Computed values

Crystal; Case; Method; Remark; Binding energy Eb of the carbon 1s level with respect to the vacuum level of the surface without adsorbates (calibrated to one measured line) [eV]
bare, unpassivated (0001) surface of the α polymorph of Al2O3; C atom (bonded to 3 H and B, and to Al of the surface) of intact adsorbed BMe3, adsorbate coverage of 0.73 per nm²; r2SCAN ΔSCF on r2SCAN+rVV10 geometries; its lab check passed, but had no case like this; 289.72
dried amorphous SiO2, with strained, exposed Si and 1.4 free OH per nm²; "C atom (bonded to 3 H and C; 0.4 Å below the adsorbate-free surface's top heavy atom; one of 2 alike) of intact adsorbed AlEt3, coverage 0.69 per nm²"; r2SCAN ΔSCF on r2SCAN+rVV10 geometries; "its lab check passed, but had no case like this; one small patch, and a learned potential made the glass; the surface is metastable, as it has a lower form; at best metastable, as a reacted form is lower"; 289.57
clean (-111) face of HfO2 in the monoclinic phase; C atom (bonded to 3 H and Pt, and to Hf of the surface) of intact adsorbed Pt(MeCp)Me3, adsorbate coverage of 0.76 per nm²; r2SCAN ΔSCF on r2SCAN+rVV10 geometries; its lab check passed, but had no case like this; 289.45